At the r2SCAN+rVV10 level, initially bare rutile GeO2(110), after adsorbing 0.9 HF per nm² (1.07 nm² cell) (remark: sensitive to the slab's thickness) shows a Bader charge state (average net charge) of newly added F attached to 1 Ge of -0.74 e and a mean F-Ge bond distance for added F coordinated to 1 Ge of 1.767 Å.
At the r2SCAN+rVV10 level, F-covered HfN(100) at a coverage of 1.2 F atoms/nm², starting from the clean surface (0.81 nm² cell) shows a Bader charge state (average net charge) of newly added F attached to 1 Hf of -0.76 e and a mean F-Hf bond distance for added F coordinated to 1 Hf of 1.943 Å.
At the r2SCAN+rVV10 level, the H-covered 4H-SiC(0001) face (H:Si = 1:1 in the top layer) after 12.2 H per nm² are replaced by Br (0.98 nm² cell) (remark: a rebuilt layer, which a real surface needn't reach; on the hexagonally stacked one of this polytype's two terraces) shows a Bader charge state (average net charge) of newly added Br attached to 1 Si of -0.70 e and a mean Br-Si bond distance for added Br coordinated to 1 Si of 2.175 Å.
At the r2SCAN+rVV10 level, H-terminated Ge(100)-(2×1), one H per dimer atom, with 1.6 HCl per nm² adsorbed (1.28 nm² cell) (remark: a rebuilt layer, which a real surface needn't reach) shows a Bader charge state (average net charge) of newly added Cl attached to 1 Ge of -0.56 e and a mean Cl-Ge bond distance for added Cl coordinated to 1 Ge of 2.190 Å.
According to r2SCAN+rVV10, a rearranged configuration of a-Si<sub>3</sub>N<sub>4</sub> with surface NH<sub>2</sub> and NH after HCl adsorption at 0.9 molecules/nm² (1.16 nm² cell) (remark: a rebuilt layer, which a real surface needn't reach; one patch of a glass that a learned potential made; the starting surface has a lower form) has a Bader charge state (average net charge) of newly added H attached to 1 N of 0.43 e.
According to r2SCAN+rVV10, O-covered Nb(110) at a coverage of 6.5 O atoms/nm², starting from the clean surface (0.92 nm² cell) has a Bader charge state (average net charge) of newly added O attached to 3 Nb of -1.24 e and a mean O-Nb bond distance for added O coordinated to 3 Nb of 2.042 Å.